Simulation summary

3R-MoSeS (space group R3m), interstitial H
functional: HSE06 hybrid DFT
(+1/0) defect level above the top of the valence band: 1.03 eV
(+1/0) defect level below the bottom of the conduction band: 0.34 eV
(0/-1) defect level above the top of the valence band: 1.18 eV
(0/-1) defect level below the bottom of the conduction band: 0.19 eV

cuprite (Cu2O), substitutional F impurity at the O site (F_O)
functional: r2SCAN with HSE06 band edges
(+1/0) defect level above the top of the valence band: 0.26 eV
(+1/0) defect level below the bottom of the conduction band: 1.77 eV

laurionite-type HIOPb, vacancy on the H sublattice (V_H)
functional: HSE06 hybrid DFT
(+1/-1) defect level above the top of the valence band: 0.65 eV
(+1/-1) defect level below the bottom of the conduction band: 3.04 eV

AlGaSb2 (space group R3m, #160), vacancy on the Sb sublattice (V_Sb), 3a site at (0, 0, 0.63)
functional: DD-RSH-CAM
(+1/-1) defect level above the top of the valence band: 0.29 eV
(+1/-1) defect level below the bottom of the conduction band: 0.86 eV

rhombohedral LaAlO3 (space group R-3c), Mg on Al's site next to a vacancy of Al
functional: r2SCAN meta-GGA
remark: a level of Mg_Al–v_Al may be missing
(-2/-4) defect level above the top of the valence band: 0.67 eV

Sn2TeSe6 (space group C2/m), Se vacancy, site 4i at 0.17 0 0.09
functional: HSE06 hybrid DFT
remark: further charges may be stable
(+2/0) defect level above the top of the valence band: 0.35 eV
(+2/0) defect level below the bottom of the conduction band: 0.24 eV

Ga2GeNa2O6 (space group C2/m, #12), substitutional vanadium impurity at the Ga site
functional: DD-RSH-CAM
(+2/+1) defect level above the top of the valence band: 1.25 eV
(0/-1) defect level below the bottom of the conduction band: 1.10 eV

bixbyite In2O3, substitutional Ba impurity at the In site (Ba_In), 8a site at (0, 0, 0)
functional: r2SCAN with HSE06 band edges
(0/-1) defect level above the top of the valence band: 1.02 eV
(0/-1) defect level below the bottom of the conduction band: 1.58 eV

YZnPO (space group R-3m), V on Zn's site
functional: r2SCAN with HSE06 band edges
(+2/+1) defect level above the top of the valence band: 0.03 eV

N3Sc2Y (space group P-3m1, #164), N self-interstitial (N_i)
functional: r2SCAN with HSE06 band edges
remark: further charges may be stable
(+3/+2) defect level above the top of the valence band: 0.18 eV
(+2/+1) defect level below the bottom of the conduction band: 0.50 eV
(+1/0) defect level below the bottom of the conduction band: 0.14 eV

BiCuPdSe3 (space group P212121, #19), Pd antisite on the Bi site (Pd_Bi)
functional: HSE06 hybrid DFT
remark: further charges may be stable
(+1/0) defect level above the top of the valence band: 0.15 eV
(+1/0) defect level below the bottom of the conduction band: 0.85 eV
(0/-1) defect level above the top of the valence band: 0.79 eV
(0/-1) defect level below the bottom of the conduction band: 0.21 eV

zinc-blende InP, substitutional Fe impurity at the In site (Fe_In)
functional: HSE06 hybrid DFT
(0/-1) defect level above the top of the valence band: 0.58 eV
(0/-1) defect level below the bottom of the conduction band: 0.84 eV
observed: InP (F-43m): defect level above the valence band = 0.7 eV (for Fe, single acceptor (0/-)), defect level below the conduction band = 0.65 eV (for Fe, deep acceptor)

ilmenite-type GeMgO3, substitutional Fe impurity at the Mg site (Fe_Mg)
functional: r2SCAN with HSE06 band edges
(+3/+2) defect level above the top of the valence band: 0.90 eV

As4CdGe2Mg (space group I-4, #82), substitutional Li impurity at the Mg site (Li_Mg)
functional: DD-RSH-CAM
(0/-1) defect level above the top of the valence band: 0.02 eV
(0/-1) defect level below the bottom of the conduction band: 1.22 eV

LuNbO4 (space group P2/c, #13), substitutional Ti impurity at the Nb site (Ti_Nb)
functional: r2SCAN with HSE06 band edges
(0/-1) defect level above the top of the valence band: 1.04 eV
(0/-1) defect level below the bottom of the conduction band: 3.93 eV

Al4As3Sb (space group P-43m, #215), vacancy on the Sb sublattice (V_Sb)
functional: DD-RSH-CAM
remark: further charges may be stable
(+3/+1) defect level above the top of the valence band: 0.11 eV
(+3/+1) defect level below the bottom of the conduction band: 1.36 eV

beta-Mg2P2O7 (space group C2/m), Cu on Mg's site
functional: HSE06 hybrid DFT
(+1/0) defect level above the top of the valence band: 0.23 eV
(+1/0) defect level below the bottom of the conduction band: 7.26 eV

scheelite-type LuO4V, vanadium self-interstitial
functional: r2SCAN with HSE06 band edges
(+5/+4) defect level above the top of the valence band: 1.26 eV

Bi2GeSe4 (space group R-3m, #166), vacancy on the Bi sublattice (V_Bi)
functional: HSE06 hybrid DFT
remark: further charges may be stable
(+3/-3) defect level above the top of the valence band: 0.13 eV
(+3/-3) defect level below the bottom of the conduction band: 0.72 eV

RbTiO(PO4) (space group Pna21), interstitial O
functional: r2SCAN with HSE06 band edges
(+2/+1) defect level above the top of the valence band: 1.22 eV

Al2O7Si2 (space group C2/c, #15), O self-interstitial (O_i)
functional: r2SCAN with HSE06 band edges
(+2/+1) defect level above the top of the valence band: 0.65 eV

Sb2Se3 (space group C2/m, #12), substitutional F impurity at the Se site (F_Se), 4i position, fractional coordinates 0.12, 0, 0.96
functional: HSE06 hybrid DFT
(+1/-1) defect level above the top of the valence band: 0.70 eV
(+1/-1) defect level below the bottom of the conduction band: 0.13 eV

Ag3SbSe2S2 (space group C2), F on S's site
functional: HSE06 hybrid DFT
(+1/-1) defect level above the top of the valence band: 0.71 eV
(+1/-1) defect level below the bottom of the conduction band: 0.37 eV

AlGa3P4 (space group P-43m, #215), Ga self-interstitial (Ga_i)
functional: HSE06 hybrid DFT
(+3/+1) defect level above the top of the valence band: 0.79 eV
(+3/+1) defect level below the bottom of the conduction band: 1.50 eV

MoO3 (space group Pna21, #33), substitutional Nb impurity at the Mo site (Nb_Mo)
functional: r2SCAN with HSE06 band edges
(+3/+2) defect level above the top of the valence band: 0.90 eV
(+3/+2) defect level below the bottom of the conduction band: 2.18 eV

scheelite-type O4VY, vanadium antisite on the Y site
functional: r2SCAN with HSE06 band edges
(+2/+1) defect level above the top of the valence band: 1.92 eV
(+2/+1) defect level below the bottom of the conduction band: 2.48 eV
(+1/0) defect level above the top of the valence band: 2.28 eV
(+1/0) defect level below the bottom of the conduction band: 2.12 eV
(0/-1) defect level above the top of the valence band: 3.14 eV
(0/-1) defect level below the bottom of the conduction band: 1.26 eV

Bi4V2O11 (space group P-1), V on Bi's site, site 2i at 0.26 0.09 0.35
functional: DD-RSH-CAM
remark: further charges may be stable
(+1/0) defect level above the top of the valence band: 2.57 eV
(+1/0) defect level below the bottom of the conduction band: 1.48 eV

BiSb7Te12 (space group C2/m, #12), substitutional F impurity at the Te site (F_Te), Wyckoff position 8j (0.03, 0.38, 0.35)
functional: HSE06 hybrid DFT
remark: further charges may be stable
(+1/-1) defect level above the top of the valence band: 0.44 eV
(+1/-1) defect level below the bottom of the conduction band: 0.04 eV

GeIrSe (space group P21), Cl on Se's site, site 2a at 0.34 0.26 0.94
functional: DD-RSH-CAM
(+1/0) defect level above the top of the valence band: 0.54 eV
(+1/0) defect level below the bottom of the conduction band: 0.61 eV
(0/-1) defect level above the top of the valence band: 0.65 eV
(0/-1) defect level below the bottom of the conduction band: 0.50 eV

diamond cubic Si (space group Fd-3m), interstitial P
functional: HSE06 hybrid DFT
(+1/0) defect level above the top of the valence band: 0.47 eV
(+1/0) defect level below the bottom of the conduction band: 0.68 eV
(0/-1) defect level above the top of the valence band: 0.66 eV
(0/-1) defect level below the bottom of the conduction band: 0.49 eV

SbScSe3 (space group R3m, #160), substitutional Te impurity at the Sb site (Te_Sb)
functional: HSE06 hybrid DFT
(+1/-3) defect level above the top of the valence band: 0.31 eV
(+1/-3) defect level below the bottom of the conduction band: 0.93 eV

Na4O4Pb (space group P-1, #2), substitutional Mn impurity at the Pb site (Mn_Pb)
functional: r2SCAN with HSE06 band edges
remark: further charges may be stable
(+2/+1) defect level above the top of the valence band: 0.39 eV